First-principles data

## rhombohedral BaFe3PtSb12(4-3-11) slab [No. 148], treated as non-magnetic
r2SCAN results
surface formation energy: 1.04 J/m2

## cubic mercury indium selenide(100) slab [No. 227]
r2SCAN+rVV10 results
surface formation energy: 0.45 J/m2

## orthorhombic Ba2PbTiO6(110) slab [No. 38]
r2SCAN results
surface formation energy: 1.06 J/m2

## monoclinic Pt5Si3(20-1) slab [No. 12]
r2SCAN results
surface formation energy: 1.34 J/m2

## rhombohedral BaSnTe2(10-11) slab [No. 166]
r2SCAN results
surface formation energy: 0.26 J/m2

## monoclinic Bi3S4Cl(201) slab [No. 11]
r2SCAN results
surface formation energy: 0.10 J/m2

## tetragonal lead tungsten oxide(112) slab
r2SCAN+U results
surface formation energy: 0.39 J/m2

## tetragonal indium monobismuthide(201) slab [No. 123]
PBEsol results
surface formation energy: 0.38 J/m2

## tetragonal Mg2SnGeSb4(103) slab [No. 82]
r2SCAN results
surface formation energy: 0.55 J/m2

## hexagonal PbPt2GaAl3O11(10-10) slab [No. 186]
r2SCAN results
surface formation energy: 1.67 J/m2

## orthorhombic Cs2ZnSn(100) slab [No. 63]
r2SCAN results
surface formation energy: 0.16 J/m2

## Ca2Pb [Pnma], (112) surface
r2SCAN results
surface formation energy: 0.71 J/m2

## MgPdO3 [P21/c], (10-3) surface
r2SCAN+rVV10 results
surface formation energy: 2.05 J/m2

## cubic NiIr3(221) slab [No. 221]
r2SCAN results
surface formation energy: 2.51 J/m2

## orthorhombic LaCrOS2(100) slab [No. 62]
r2SCAN results
surface formation energy: 0.88 J/m2

## monoclinic Be3Ge2O7(103) slab [No. 4]
r2SCAN results
surface formation energy: 0.70 J/m2

## cubic cadmium peroxide(511) slab
r2SCAN results
remark: may be polar
surface formation energy: 0.84 J/m2

## tetragonal ordered Hg0.5Cd0.5In(113) slab [No. 123]
r2SCAN results
remark: perhaps lowered by a distortion
surface formation energy: 0.32 J/m2

## tetragonal trimagnesium diarsenide(201) slab [No. 137]
r2SCAN+rVV10 results
surface formation energy: 0.80 J/m2

## orthorhombic Fe2Al2SiB6(001) slab [No. 65]
PBEsol results
surface formation energy: 1.77 J/m2

## rhombohedral ordered Mg0.5Hg0.5S(01-12) slab [No. 166]
r2SCAN results
surface formation energy: 0.24 J/m2

## orthorhombic Hf7Cu10(101) slab [No. 64]
r2SCAN results
surface formation energy: 2.11 J/m2

## BaGa3AlThN6 [P1], (110) surface
PBEsol results
surface formation energy: 1.10 J/m2

## orthorhombic YRhSi2(021) slab [No. 63]
r2SCAN+rVV10 results
surface formation energy: 1.76 J/m2